Calculations on IrMn in P4/mmm (+1% biaxial strain in the (001) plane) with DFT (LDA) yield a total magnetic moment per atom of 0.0 μB/atom.
Calculations on C8H6I4 in P-1 (at 1.5 GPa) with SCAN (remark: doubtful) yield an average electron effective mass of 3.07 mₑ.